formula  space group  case  functional  remark  result  lab value
rutile MgF2  P42/mnm  Mo on Mg's site  DFT-HSE06  less sure for a partly filled d or f shell; the carriers may be the host's own; a charge may not be stable; the host's gap may be too narrow  transition level ε(+2/+3) measured from the VBM 0.62 eV; transition level ε(+2/+3) measured down from the CBM 8.84 eV  -
monoclinic Ga2O3  -  F in an interstitial position (F_i)  G0W0@r2SCAN + r2SCAN relaxation energies  a lower state may be missing; the guest may have taken a host atom's site; the host's gap may be too narrow; the carriers probably lie mostly on the host's atoms; not converged with the cell's size; not checked against measurements  transition level ε(+1/+2) measured from the VBM 0.59 eV  -
substrate-free 1L 2H-WS2 containing an intralayer Co interstitial  -  -  r2SCAN+rVV10  the same atoms are lower as another defect; such values missed their lab check  transition level ε(+1/+2) measured from the VBM -0.44 eV; transition level ε(+1/+2) measured down from the CBM 2.41 eV; CTL (+2/+1) w.r.t. vacuum -6.39 eV; transition level ε(0/+1) measured from the VBM 0.26 eV; transition level ε(0/+1) measured down from the CBM 1.72 eV; CTL (+1/0) w.r.t. vacuum -5.70 eV  -
Cu2O  Pn-3m  interstitial N  DFT-HSE06  a lower state may be missing; spin-orbit coupling matters here, and is left out; this method missed its lab check  transition level ε(0/+1) measured from the VBM 0.98 eV; transition level ε(0/+1) measured down from the CBM 1.05 eV; transition level ε(−1/0) measured from the VBM 1.26 eV; transition level ε(−1/0) measured down from the CBM 0.77 eV  -
low quartz (SiO2)  -  C-on-O substitution (C_O), net spin 1 μB at charge -1 and 0 μB at charge -2  HISS  this method missed its lab check  transition level ε(−2/−1) measured from the VBM 6.59 eV; transition level ε(−2/−1) measured down from the CBM 2.39 eV  -
h-BN  P63/mmc  Pt in an interstitial position (Pt_i)  DFT-HSE06  a lower state may be missing; spin-orbit coupling matters here, and is left out; less sure for a partly filled d or f shell; the host's gap may be too narrow; this method missed its lab check  transition level ε(0/+1) measured from the VBM 1.31 eV; transition level ε(0/+1) measured down from the CBM 4.21 eV; transition level ε(−2/0) measured from the VBM 4.47 eV; transition level ε(−2/0) measured down from the CBM 1.05 eV  -
LiNbO3-type LiTaO3  -  Cl-on-O substitution (Cl_O)  r2SCAN with HSE06 band edges + a polaron self-interaction correction  the host's gap is unsure; this method missed its lab check  transition level ε(0/+1) measured from the VBM 4.89 eV; transition level ε(0/+1) measured down from the CBM 0.55 eV  -
hexagonal La2O3  P-3m1  vacancy of O, on the O site with 4 La neighbours at a mean 2.39 Å, net spin 1 μB at charge -1 and 2 μB at charge -2, in a metastable form at charge -1  DFT-HSE06  one charge is never the lowest (negative U); the spin is unsure  transition level ε(−2/−1) measured from the VBM 4.80 eV; transition level ε(−2/−1) measured down from the CBM 0.44 eV  -
YAl3N4  Cm  Na in an interstitial position (Na_i), an ordered alloy  HSE06 + a hydrogenic model with r2SCAN's band mass  a lower state may be missing; the host's gap may be too narrow; this method missed its lab check  transition level ε(0/+1) measured from the VBM 3.70 eV; transition level ε(0/+1) measured down from the CBM 0.04 eV  -
vacancy of Sn beside a vacancy of S in free-standing monolayer 1T-SnS2  -  -  dielectric-dependent range-separated hybrid r2SCAN  such values missed their lab check  transition level ε(0/+2) measured from the VBM 1.57 eV; transition level ε(0/+2) measured down from the CBM 2.01 eV; CTL (+2/0) w.r.t. vacuum -6.45 eV  -
added calcium atom in amorphous silicon oxycarbide with 9% C and no H  -  mean over cells' lowest sites  HSE06 on r2SCAN geometries  not checked against measurements; the glass is a bond-switching model; a charge between them is left out, as it didn't stay on the guest  transition level ε(0/+2) measured from the VBM 3.42 eV  -
InGaZnO4  P2/m  Sn-Zn pair (Sn_In–Zn_Ga), with its cations ordered, in its lowest form at each charge  DFT-HSE06  not checked against measurements  transition level ε(0/+1) measured from the VBM 0.40 eV; dε(+1/0)/dP, referenced to the VBM -16 meV/GPa; rate of change with pressure of EC − ET for the (+1/0) level 39 meV/GPa  -
wurtzite BeO  P63mc  Ru on Be's site  G0W0@r2SCAN + r2SCAN relaxation energies  less sure for a partly filled d or f shell; an unsure finite-size correction; the carriers may be the host's own; a charge may not be stable; the host's gap may be too narrow; not converged with the cell's size; not checked against measurements  transition level ε(+2/+3) measured from the VBM 1.18 eV  -
monoclinic HfO2  P21/c  P on Hf's site, net spin 0 μB at charge +1 and 1 μB at charge 0, in a metastable form at charge +1  DFT-HSE06  one charge is never the lowest (negative U)  transition level ε(0/+1) measured from the VBM 3.23 eV; transition level ε(0/+1) measured down from the CBM 2.49 eV  -
2H-WSe2  -  Ag-on-W substitution (Ag_W)  r2SCAN+rVV10 with HSE06 band edges  less sure for a partly filled d or f shell; a lower state may be missing  transition level ε(0/+1) measured from the VBM 0.25 eV; transition level ε(0/+1) measured down from the CBM 1.25 eV; transition level ε(−1/0) measured from the VBM 0.69 eV; transition level ε(−1/0) measured down from the CBM 0.81 eV; transition level ε(−2/−1) measured from the VBM 1.13 eV; transition level ε(−2/−1) measured down from the CBM 0.37 eV  -
O on S's site in free-standing monolayer GeS (puckered)  -  -  dielectric-dependent range-separated hybrid r2SCAN  the defect holds the carrier little better than the perfect sheet does; an unsure charge correction; such values missed their lab check  transition level ε(−2/−1) measured from the VBM 3.09 eV; transition level ε(−2/−1) measured down from the CBM 0.37 eV; CTL (-1/-2) w.r.t. vacuum -3.05 eV  -
α-Al2O3  R-3c  interstitial C, net spin 1 μB at charge +3 and 0 μB at charge +2  DD-r2SCAN  the same atoms are lower as another defect  transition level ε(+2/+3) measured from the VBM 3.56 eV; transition level ε(+2/+3) measured down from the CBM 6.59 eV  -
4H-SiC  P63mc  Ca-on-Si substitution (Ca_Si), in its lowest form at each charge  DD-r2SCAN  the spin is unsure; not checked against measurements  transition level ε(−1/0) measured from the VBM 1.28 eV; dε(0/-1)/dP, referenced to the VBM 4 meV/GPa; rate of change with pressure of EC − ET for the (0/-1) level -1 meV/GPa  -
Br-for-Se substitution in a freestanding monolayer of GaSe  -  -  DFT-HSE06  such values missed their lab check  transition level ε(0/+1) measured from the VBM 1.93 eV; transition level ε(0/+1) measured down from the CBM 0.92 eV; CTL (+1/0) w.r.t. vacuum -4.39 eV; transition level ε(−1/0) measured from the VBM 2.18 eV; transition level ε(−1/0) measured down from the CBM 0.67 eV; CTL (0/-1) w.r.t. vacuum -4.13 eV  -
extra lanthanum atom in CH2-bridged organosilicate glass (SiCOH) with a CH2 bridge fraction of 0.25  -  mean over cells' lowest sites  r2SCAN+rVV10 on r2SCAN geometries  not checked against measurements; the glass is a bond-switching model  transition level ε(+2/+3) measured from the VBM 1.51 eV; transition level ε(+1/+2) measured from the VBM 1.66 eV; transition level ε(0/+1) measured from the VBM 4.23 eV  -
Nb on Mo's site beside an adatom of H in free-standing monolayer 2H-MoSe2  -  -  rev-vdW-DF2  the same atoms are lower as another defect; such values missed their lab check  transition level ε(−1/0) measured from the VBM 1.69 eV; transition level ε(−1/0) measured down from the CBM -0.19 eV; CTL (0/-1) w.r.t. vacuum -3.85 eV  -
alpha-Si3N4  -  Pt in an interstitial position (Pt_i)  DFT-HSE06  a lower state may be missing; spin-orbit coupling matters here, and is left out; less sure for a partly filled d or f shell; a charge may not be stable; the carriers may be the host's own; the host's gap may be too narrow; this method missed its lab check  transition level ε(−4/−2) measured from the VBM 5.92 eV; transition level ε(−4/−2) measured down from the CBM 0.21 eV  -
cubic In2O3  -  In vacancy (V_In), on the In site with 6 O neighbours at a mean 2.19 Å, net spin 3 μB at charge +2 and 2 μB at charge +1  DFT-HSE06  the same atoms are lower as another defect; the spin is unsure  transition level ε(+1/+2) measured from the VBM 0.57 eV; transition level ε(+1/+2) measured down from the CBM 2.04 eV  -
HfZrO4  Pc  F-on-O substitution (F_O), an ordered alloy, in its lowest form at each charge  DFT-HSE06  its two charges lie on unlike sites or axes; not checked against measurements  transition level ε(0/+1) measured from the VBM 5.27 eV; dε(+1/0)/dP, referenced to the VBM 14 meV/GPa; rate of change with pressure of EC − ET for the (+1/0) level -3 meV/GPa  -
Dy2O3  Ia-3  S-on-O substitution (S_O)  r2SCAN with HSE06 band edges  the host's gap may be too narrow; the carriers probably lie mostly on the host's atoms; 4f levels left out  transition level ε(0/+2) measured from the VBM 1.68 eV; transition level ε(0/+2) measured down from the CBM 3.77 eV; transition level ε(−1/0) measured from the VBM 5.19 eV; transition level ε(−1/0) measured down from the CBM 0.26 eV  -
molybdenite (MoS2)  P63/mmc  Cl-on-S substitution (Cl_S)  DFT-HSE06  a charge may not be stable; this method missed its lab check  transition level ε(−1/0) measured from the VBM 1.44 eV; transition level ε(−1/0) measured down from the CBM 0.01 eV  -
ZnO  -  P-on-O substitution (P_O), in its lowest form at each charge  DD-r2SCAN  not checked against measurements  transition level ε(−1/0) measured from the VBM 2.28 eV; dε(0/-1)/dP, referenced to the VBM -2 meV/GPa; rate of change with pressure of EC − ET for the (0/-1) level 17 meV/GPa  ZnO (P63mc): defect level above the valence band 130 meV (for P, acceptor, O site)
Si2ON2  Cmc21  Zn on Si's site  r2SCAN with HSE06 band edges + a polaron self-interaction correction  an unsure finite-size correction; the host's gap may be too narrow; the carriers probably lie mostly on the host's atoms  transition level ε(−2/−1) measured from the VBM 2.57 eV; transition level ε(−2/−1) measured down from the CBM 4.05 eV  -
GeSi3  P-4m2  Gd on Ge's site, an ordered alloy  DFT-HSE06  may be too deep; a less sure level; this method missed its lab check; 4f levels left out  transition level ε(0/+1) measured from the VBM 0.15 eV; transition level ε(0/+1) measured down from the CBM 0.77 eV  -
substitutional W on the Se site of freestanding single-layer Janus WSSe (2H phase)  -  -  dielectric-dependent range-separated hybrid r2SCAN  such values missed their lab check  transition level ε(+1/+2) measured from the VBM -0.21 eV; transition level ε(+1/+2) measured down from the CBM 2.97 eV; CTL (+2/+1) w.r.t. vacuum -6.32 eV; transition level ε(0/+1) measured from the VBM 1.11 eV; transition level ε(0/+1) measured down from the CBM 1.65 eV; CTL (+1/0) w.r.t. vacuum -5.00 eV  -
polar orthorhombic ZrO2  -  F in an interstitial position (F_i)  DD-RSH-CAM  a lower state may be missing; the guest may have taken a host atom's site; this method missed its lab check  transition level ε(−1/+1) measured from the VBM 2.58 eV; transition level ε(−1/+1) measured down from the CBM 3.89 eV  -
B_S in free-standing monolayer 1T-HfS2  -  -  r2SCAN+rVV10 + spin-orbit coupling  depends on the cell's size; such values missed their lab check  transition level ε(−2/0) measured from the VBM 1.71 eV; transition level ε(−2/0) measured down from the CBM -0.15 eV; CTL (0/-2) w.r.t. vacuum -4.93 eV  -